| compound | space group | functional | result |
|---|---|---|---|
| Lu2BiO2 | I4/mmm, #139 | r2SCAN meta-GGA | Lu-site Vzz 15.3 ×10²¹ V/m²; Lu quadrupolar asymmetry parameter ηQ 0.00; unsigned quadrupole coupling constant (QCC) of Lu 1294 MHz; max. NQR freq. (Lu) 277 MHz; Bi-site Vzz -82.0 ×10²¹ V/m²; Bi quadrupolar asymmetry parameter ηQ 0.00 |
| Ca8Mg5Fe2Si16O48 | C2, #5 | r²SCAN+U | magnetic moment per atom 0.00 Bohr magnetons per atom |
| ZrIrP | Pnma, #62 | r2SCAN meta-GGA | shear modulus G 110 GPa; modulus of elasticity in tension 284 GPa; Poisson ratio 0.30; D_calc 11.3 g cm⁻³; bulk modulus −V(∂P/∂V) 232 GPa; AU 0.26 |
| ordered Ba0.5Ca0.5CoF4 | P-1, #2 | r²SCAN+U | ⟨V_Bader⟩(Ba) 24.4 Å^3; ⟨V_Bader⟩(Ca) 11.5 Å^3; ⟨V_Bader⟩(Co) 10.7 Å^3; ⟨V_Bader⟩(F) 14.7 Å^3 |
| Fe3(AsO4)2(O2)4 | P1, #1 | r²SCAN+U | iron 3d occupation number per atom 5.7; VBM-referenced center of mass of the occupied Fe 3d partial DOS -5.16 eV; arsenic 4s occupation number per atom 0.5; VBM-referenced center of mass of the occupied As 4s partial DOS -8.96 eV; arsenic 4p occupation number per atom 1.1; VBM-referenced center of mass of the occupied As 4p partial DOS -4.97 eV |
| ordered W0.5Mo0.5Te2 | Cm, #8 | r²SCAN+rVV10 | single-crystal elastic constant C46 -9.6 GPa |
| Hf2RuAu | P4/mmm, #123 | r2SCAN meta-GGA | imaginary part of the interband dielectric function at 3 eV 11; imaginary part of the interband dielectric function at 5 eV 12 |
| inverse Heusler Fe2CuAl | - | r2SCAN meta-GGA | dip position in the reflection spectrum 660 nm; reflectance at the dip minimum 47 % |
| Ru-1212 (Sr2EuCu2RuO8) | P4/mmm, #123 | r2SCAN meta-GGA | single-crystal elastic constant C11 318 GPa; single-crystal elastic constant C12 126 GPa; single-crystal elastic constant C13 78.4 GPa; single-crystal elastic constant C33 189 GPa; single-crystal elastic constant C44 52.1 GPa; single-crystal elastic constant C66 99.7 GPa |
| LaIrGa5 | P4/mmm, #123 | r2SCAN meta-GGA | lanthanum 5d occupation number per atom 2.6; occupied La 5d band centre relative to EF -2.84 eV; lanthanum 4f occupation number per atom 0.2; occupied La 4f band centre relative to EF -1.50 eV; iridium 5d occupation number per atom 8.0; occupied Ir 5d band centre relative to EF -3.22 eV |
| RbZnSbBr6 | P312, #149 | r²SCAN+rVV10 | rubidium 4p occupation number per atom 6.0; VBM-referenced center of mass of the occupied Rb 4p partial DOS -9.71 eV; zinc 3d occupation number per atom 10; VBM-referenced center of mass of the occupied Zn 3d partial DOS -5.98 eV; antimony 5s occupation number per atom 2.0; VBM-referenced center of mass of the occupied Sb 5s partial DOS -7.35 eV |
| Dy3ReO7 | C2221 | r2SCAN meta-GGA | mean local plus induced spin moment per Re atom 1.86 μB |
| Pb3TiO5 | P21, #4 | r2SCAN meta-GGA | energy separation between the two highest valence bands 0.14 eV |
| C2H3Cl3 | Pnma, #62 | HSE06 hybrid DFT | calculated min. direct gap 6.11 eV; calculated SOC-corrected band gap 6.11 eV |
| La3Pd6Al2 | Im-3m, #229 | r2SCAN meta-GGA | average La Bader charge 1.33 e; average Pd Bader charge -1.01 e; average Al Bader charge 1.07 e |
| TmZnSn2 | P4/nmm, #129 | r2SCAN meta-GGA | plasma energy 5.44 eV; RMS Fermi velocity 8.38 ×10⁵ m/s; ρλ 14.8 ×10⁻¹⁶ Ω m²; lowest plasma frequency ωp 4.22 eV; ħω_p (max) 5.96 eV; figure of merit ρλ along the optimal transport axis 12.8 ×10⁻¹⁶ Ω m² |